monoclinic AlMnLi2O4 (P2_1/c) by r²SCAN+U → convex hull distance ΔE_hull 61 meV/atom, theoretical density 3.39 g/cm3
orthorhombic Ga9Ni2Ba3 (Immm) by DFT-r2SCAN → EFG tensor eigenvalue Vzz for Ni 0.57 ×10²¹ V/m², quadrupole asymmetry parameter for nickel 0.39, Ni NQCC (absolute value) 2.23 MHz, highest ν_NQR(Ni) 1.14 MHz
LaCr(AsO4)2 (P-3m1) by r²SCAN+U → mean local plus induced spin moment per Cr atom 3 μ_B
monoclinic ZnCuCa3 (C2/m) by DFT-r2SCAN → real dielectric function ε1(633 nm) -11, ε2 at 633 nm 5.9